First-principles data

We ran HSE06 on a complex of a Mg-on-Al substitution and an O vacancy in theta-aluminum(III) oxide (charge 0, spin 1/2, on the O site with 3 Al at a mean 1.83 Å and the Al site with 6 O at a mean 1.93 Å, about C1 symmetry, nucleus: Al with 5 O at 1.85 to 1.91 Å, 3.45 Å from the atom with the most spin) (remark: this charge is never the stable one; the isotropic part lacks core polarization) and found that its principal ²⁷Al hyperfine coupling of smallest magnitude is 36.5 MHz, its aluminum-27 A-tensor principal value ranked second by magnitude is 36.6 MHz and its largest-magnitude principal value of the ²⁷Al hyperfine tensor is 54.0 MHz.
When AlCl3 adsorbed on Al-terminated RuAl(100) precovered with 2.5 (EtCp) per nm² (supercell area of 1.61 nm²) is calculated with r2SCAN+rVV10//rev-vdW-DF2 (remark: the same calculation in rev-vdW-DF2 missed its lab check on clean surfaces; the search may have missed a lower arrangement of the layer; the clean surface's cell may differ in width), the E_ads − E_ads(clean surface), positive if weaker is 0.65 eV.
When a Zn atom (bonded to 4 O; 3.42 Å from the defect) at an O vacancy holding one H (charge -1; as H on metal; the missing O was bonded to 2 In, 1 Ga and 1 Zn; nearest metals In at 1.7 Å, Ga at 2.0 Å, In at 2.4 Å, Zn at 2.7 Å and Zn at 3.4 Å) in low-density a-InGaZnO4 (ρ = 4.75 g/cm³) is calculated with HSE06 on r2SCAN geometries (remark: such values missed their lab check; a learned potential made the glass; it may ionize in a larger cell; metals trap two of the electrons, and in HSE06 such forms are almost never as stable as charge +1), the ⁶⁷Zn quadrupolar coupling constant C_Q is -30.7 MHz.
When N on O's site next to P on Si's site in HfSiO4 (space group I41/amd) (charge +1, spin 1/2, about Cs symmetry, nucleus: Hf with 7 O at 2.07 to 2.29 Å and 1 N at 2.24 Å, 2.24 Å from the atom with the most spin) is calculated with HSE06, the spin density integrated over the atom's Voronoi cell is -0.005 electrons, the p contribution to the site's PAW-sphere spin magnetisation is -0.001 electrons and the d contribution to the site's PAW-sphere spin magnetisation is -0.006 electrons.
When initially bare m-HfO2(-111) at an oxygen replacement density of 6.9 nm⁻², with 2 Br taking the place of each O (1.31 nm² supercell) is calculated with r2SCAN+rVV10 (remark: a rebuilt layer, which a real surface needn't reach), the number of broken back bonds per cell is 3.
When AlF(N(CH3)2)2 adsorbed on the Al-terminated (110) surface of D0₂₃ ZrAl3 is calculated with rev-vdW-DF2 (remark: this method missed its lab check), the adsorption energy E_ads (negative = bound) is -3.10 eV and the formation energy w.r.t. Al(s) + CH4(g) + NH3(g) + HF(g) + H2(g) is -1.13 eV.
We ran RPBE//rev-vdW-DF2 on the dissociation of adsorbed HCHO into adsorbed CH2 and O on CH2CHCHCH2-precovered Ru(0001) (2.0 CH2CHCHCH2 per nm²) (supercell area of 1.02 nm²) and found that its reaction barrier measured from the adsorbed reactant is 0.93 eV, its reverse barrier height, Eb,rev, from products at infinite separation on the surface is 1.76 eV and its ΔETS relative to the clean surface (gas-phase reference for both) is 0.11 eV.
We ran RPBE//rev-vdW-DF2 on Ni(CH3N(CH3)CH2C(CH3)O)(ads) on Ni2Al3(10-11) with outermost Al layer (remark: the same calculation in rev-vdW-DF2 missed its lab check) and found that its formation energy w.r.t. Ni(s) + CH4(g) + H2O(g) + NH3(g) + H2(g) is 4.69 eV.
We ran HSE06 ΔSCF on r2SCAN+rVV10 geometries on an N atom (bonded to 2 H and C, and to Si of the surface; donating an H bond to O) of intact adsorbed (3-aminopropyl)triethoxysilane on amorphous SiO2 surface with F at an areal density of 4.1 atoms/nm² (surface coverage 0.69 nm⁻²) (remark: its lab check passed, but had no case like this; one small patch, and a learned potential made the glass; the surface is metastable, as it has a lower form) and found that its N 1s BE (vs. E_vac of the adsorbate-free surface, one-point calibration to experiment) is 406.32 eV.
When a Zn atom (bonded to 4 O; 3.62 Å from the defect) (the higher in coupling of 2 such) at interstitial H (charge -1; as H on metal; nearest metals Zn at 1.7 Å, Zn at 1.7 Å, Zn at 2.6 Å, Zn at 2.7 Å and Zn at 2.9 Å) in amorphous In-Zn oxide (In:Zn = 1:2) is calculated with r2SCAN (remark: such values missed their lab check; a learned potential made the glass; usually not the lowest form at this charge; includes a lasting rearrangement of the glass), the ⁶⁷Zn quadrupolar coupling constant C_Q is 11.1 MHz and the EFG asymmetry parameter η is 0.36.
When CH2CH(O)CCH* dissociation to CHCCH(CH)O* + H* at the (100) surface of iridium is calculated with rev-vdW-DF2, the C–H distance in the transition state, breaking bond is 1.52 angstrom, the magnitude of the TS imaginary frequency with the slab atoms held fixed is 789 1/cm, the net Bader charge of the adsorbate at the transition state is -0.90 e and the E_ZPE(TS) − E_ZPE(IS) is -0.16 eV.
When an In atom (bonded to 6 O at 2.13 to 2.30 Å) in amorphous indium gallium oxide with an atomic In:Ga ratio of 2:1 (undefected host, quenched structure no. 5) is calculated with HSE06 on r2SCAN geometries (remark: such values missed their lab check, which had only other elements; a learned potential made the glass), the nuclear quadrupole interaction constant C_Q(¹¹⁵In) is 194 MHz.
We ran G0W0@ωB97X-D3(BJ)//ωB97X-D3(BJ) on gaseous WOBr4 (name: tetrabromooxotungsten) (remark: not checked against measurements) and found that its binding energy of occupied level 1 counted down from the HOMO, degenerate levels counted once is 9.9 eV, its binding energy of occupied level 2 counted down from the HOMO, degenerate levels counted once is 10.7 eV, its binding energy of occupied level 3 counted down from the HOMO, degenerate levels counted once is 11.2 eV, its binding energy of occupied level 4 counted down from the HOMO, degenerate levels counted once is 12.0 eV, its binding energy of occupied level 5 counted down from the HOMO, degenerate levels counted once is 12.6 eV and its binding energy of occupied level 6 counted down from the HOMO, degenerate levels counted once is 13.3 eV.
We ran r2SCAN on a Ga atom (bonded to 4 O at 1.80 to 1.91 Å) (the 2nd highest in coupling of 3 such) in amorphous indium gallium oxide with an atomic In:Ga ratio of 1:2 (undefected host, quenched structure no. 7) (remark: such values missed their lab check; a learned potential made the glass) and found that its C_Q(⁷¹Ga) is 15.5 MHz and its EFG asymmetry parameter η is 0.84.
When the etch step (*Ge)(*GeF)GeF2 + HF(g) → (*Ge)GeF3 + *GeHF (HF breaking the Ge-Ge chain bond; once the site has reacted with 1 F2) on F-Ge(110) surface with each top Ge atom singly terminated (cell area 1.36 nm²) is calculated with transition-state theory on HSE06-D3(BJ)//r2SCAN+rVV10 with a ωB97M-V cluster correction (remark: r2SCAN+rVV10 missed its lab check on barriers), the decadic logarithm of the barrier-crossing frequency per vacant site in s⁻¹ from the gas at 1 Torr and 25 °C is -17.0, the decadic logarithm of the barrier-crossing frequency per vacant site in s⁻¹ from the gas at 1 Torr and 250 °C is -8.3, the decadic logarithm of the barrier-crossing frequency per vacant site in s⁻¹ from the gas at 1 Torr and 600 °C is -3.6, the log10 of the forward rate constant (s⁻¹) at 25 °C, starting from the adsorbed reactant is -13.1, the log10 of the forward rate constant (s⁻¹) at 250 °C, starting from the adsorbed reactant is -1.9 and the log10 of the forward rate constant (s⁻¹) at 600 °C, starting from the adsorbed reactant is 4.0.
When an O atom (bonded to 4 In; 3.18 Å from the defect) at an O vacancy (charge +2; the missing O was bonded to 4 In; nearest metals In at 2.2 Å, In at 2.2 Å, In at 2.4 Å, In at 2.4 Å and In at 3.0 Å) in amorphous indium zinc oxide with an atomic In:Zn ratio of 5:1 is calculated with r2SCAN (remark: such values missed their lab check; a learned potential made the glass), the NQCC C_Q for ¹⁷O is 2.86 MHz and the EFG asymmetry parameter η is 0.84.
We ran HSE06 ΔSCF on r2SCAN geometries on an In atom (neighbours O at 2.04, 2.15, 2.18 and 2.18 Å; H at 1.80 Å; nearest metal Zn at 2.85 Å; 1.8 Å from the defect) at interstitial H (charge -1; as H on metal; nearest metals In at 1.8 Å, Ga at 2.2 Å, Ga at 2.5 Å, Ga at 2.7 Å and In at 2.8 Å) in amorphous In-Ga-Zn oxide (In:Ga:Zn = 1:4:1) (remark: not checked against measurements; a learned potential made the glass; usually not the lowest form at this charge; includes a lasting rearrangement of the glass; without the cell's charged background, about 0.2 eV higher per unit of positive charge) and found that its XPS chemical shift ΔEb of the In 3d level relative to its mean in the defect-free film is -0.52 eV.
When a wurtzite Al0.67Sc0.33N(0001) thin-film capacitor with its top and bottom Pt(111) electrodes shorted together (8 cation planes thick, ordered alloy with zigzag chains of the rarer cation, fcc Pt strained to fit the film, abrupt single-domain model, polarized from bottom to top, with one N vacancy in the layer of cation plane 2 from the bottom, one per 55 Å², neutral cell, planes counted from the interface that the polarization points away from) is calculated with r2SCAN+rVV10 (remark: not checked against measurements), the out-of-plane component of the cation–anion relative polar displacement for cation layer 1 is 0.32 angstrom, the out-of-plane component of the cation–anion relative polar displacement for cation layer 2 is 0.49 angstrom, the out-of-plane component of the cation–anion relative polar displacement for cation layer 3 is 0.51 angstrom, the out-of-plane component of the cation–anion relative polar displacement for cation layer 4 is 0.52 angstrom, the out-of-plane component of the cation–anion relative polar displacement for cation layer 5 is 0.51 angstrom and the out-of-plane component of the cation–anion relative polar displacement for cation layer 6 is 0.51 angstrom.
We ran r2SCAN on HSE06 geometries on Mg on Ti's site next to a vacancy of O in rutile TiO2 (space group P42/mnm) (charge -1, spin 1/2, about C1 symmetry, nucleus: Ti with 6 O at 1.97 to 2.05 Å, with the most spin) (remark: hardly checked against measurements for such a metal; much of the isotropic part may be the PAW potential's error; the orbital term is left out, and may be large; in a test radical the isotropic part was over 25% off the all-electron value) and found that its isotropic HFCC of titanium-47 is 8.23 MHz.
When a neutral In atom on Ga's site in clean GaAs(001)-c(4×4)β, strained by −3.0% in its plane (1.20 nm² supercell) is calculated with RPBE//r2SCAN+rVV10 (remark: r2SCAN+rVV10 missed its lab check), the E_seg from atomic layer 9 to atomic layer 3 (negative if favourable) is -0.21 eV, the segregation energy E(atomic layer 5) − E(atomic layer 9) is -0.05 eV and the ΔE(9→7) for segregation between atomic layers (negative if favourable) is -0.03 eV.
We ran CCSD(T)//ωB97X-D3(BJ) on gaseous Mo(PH3) (name: (phosphine)molybdenum) (remark: not checked against measurements) and found that its anion vertical detachment energy (anion consists of loosely bound fragments) is 0.78 eV.
When a complex of a Mg-on-Al substitution and an Y-on-Al substitution in wurtzite aluminium nitride (charge +1, spin 1, about C1 symmetry, nucleus: Mg with 4 N at 1.96 to 2.11 Å, part of the defect, 2.1 Å from the atom with the most spin) is calculated with HSE06 (remark: the isotropic part lacks core polarization), the smallest-magnitude principal value of the ²⁵Mg hyperfine tensor is 0.98 MHz, the ²⁵Mg A-tensor eigenvalue ranked second by absolute value is 4.73 MHz and the ²⁵Mg principal hyperfine coupling constant of largest magnitude is 5.21 MHz.
We ran r2SCAN+rVV10 on a ZrSSe-on-ZrSe2 heterobilayer at a fractional upper-layer shift of 1/6 of the long unit-cell diagonal from the AbC CbA registry, ZrSSe ordered S-Zr-Se bottom to top (AbC AcB at 1/3, sites lettered bottom first, anions capitalized, common strained lattice) (remark: not checked against measurements) and found that its relative energy ΔE (reference: AbC AcB stacking) is 39.08 meV per unit cell, its interlayer distance between facing atomic planes is 3.406 angstrom and its potential step (top vacuum minus bottom vacuum) is -77.6 mV.
We ran ωB97M-V//ωB97X-D3(BJ) on gaseous NbF5(PMe3) (name: pentafluoro(trimethylphosphine)niobium) and found that its cation total energy change from the neutral's equilibrium geometry to its own (a weakly bound complex of fragments) is -1.49 eV and its energy of the relaxed anion relative to the anion at the neutral geometry is -0.76 eV.
When polar orthorhombic Hf0.5Zr0.5O2 with Sn substituting for 6.25% of the cations ((111) film, εxx = εyy = 0%, single SQS cell (Hf15Zr15Sn2O64), lowest unconstrained switching pathway found, 32 f.u. switched) is calculated with r2SCAN+rVV10, the volume per cation at the transition state is 33.61 Å3 and the theoretical Eg (at the transition state) is 4.54 eV.
When a complex of a W-on-Hf substitution and the O self-interstitial in ordered Hf0.5Zr0.5O2 (space group Pc) (polar orthorhombic phase, Hf and Zr in alternate (001) planes, charge +1, spin 1/2, about C1 symmetry, nucleus: W with 7 O at 1.91 to 2.10 Å, part of the defect, 1.95 Å from the atom with the most spin) is calculated with HSE06 (remark: this charge is never the stable one), the spin density integrated over the atom's Voronoi cell is -0.030 electrons, the spin-up minus spin-down s occupation in the atom's PAW sphere is -0.012 electrons, the p contribution to the site's PAW-sphere spin magnetisation is -0.001 electrons, the d contribution to the site's PAW-sphere spin magnetisation is -0.030 electrons and the atomic f spin population ρf (PAW sphere) is -0.001 electrons.
When the reaction MoH2Cp2* → MoH2(cyclo[CCHCHCHCH])(Cp)* + H* on Si-terminated tetragonal MoSi2(112) precovered with 6.1 Cl per nm² (supercell area of 1.65 nm²) is calculated with rev-vdW-DF2 (remark: this method missed its lab check on clean surfaces' barriers; the surface itself rearranges; includes a transfer of charge that depends on the cell, and is probably overstated; the layer rearranges into a higher form than its reference, and a lower one may exist; the search may have missed a lower arrangement of the layer; may include a further rebuilding of the surface), the reaction barrier measured from the adsorbed reactant is 1.85 eV.
When Cu diffusion along the fcc-Rh (001) Σ5 twist grain boundary is calculated with PBEsol (remark: the same calculation in r2SCAN missed its lab check), the activation energy for migration of the Cu–vacancy pair on Rh sites along [310] is 0.58 eV and the activation energy for migration of the Cu–vacancy pair on Rh sites along [-130] is 0.57 eV.
When a complex of a Ca-on-Ga substitution and an In-on-Ga substitution in monoclinic gallium sesquioxide (charge -1, on the Ga site with 6 O at 1.94 to 2.07 Å, atom: In with 6 O at 2.08 to 2.22 Å, part of the defect) is calculated with HSE06 ΔSCF on r2SCAN geometries (remark: such values missed their lab check, which had only other elements), the ΔEB(In 3d) relative to In_Ga (q = 0) is -0.42 eV.
When a Ru atom (bonded to H and 6 C, and to 2 Si and Ni of the surface) of intact adsorbed RuCp2 on bare NiSi(010), in the setting Pnma, whose b is the shortest axis (coverage 0.89 per nm²) is calculated with PBEsol ΔSCF on r2SCAN+rVV10 geometries (remark: not checked against measurements; the thin slab distorts; the surface is metastable, as it has a lower form; partly dissociated, with a bond stretched by over 18%; less sure for a transition metal in a compound), the core-level Ru 3d5/2 binding-energy shift (relative to Ru bonded to 10 C in gaseous RuCp2, after adding the adsorbate-free surface's work function) is -0.99 eV.
We ran harmonic transition-state theory on RPBE//rev-vdW-DF2 on the reaction SiH3CH3* → SiH2CH3* + H* on Si-terminated PtSi(011) (axes b < a < c) precovered with 17.7 Pt per nm² (supercell area of 1.58 nm²) (remark: no saddle was found on the path) and found that its log₁₀ of the surface reaction probability per collision from the gas phase at 300 °C is -4.0.
We ran r2SCAN+rVV10 on r2SCAN geometries on the recoil ejection of Cl from the surface of initially bare TiN(111), ending in Ti, then modified (N replaced by 3 Cl: 3.2 per nm²) (outermost surface Cl, 3-fold coordinated to Ti, kicked straight out along the normal, lateral cell area 0.93 nm², 0 K) (remark: not checked against measurements) and found that its unrelaxed binding energy of Cl (cost of removal as a neutral atom, all atoms fixed) is 4.89 eV.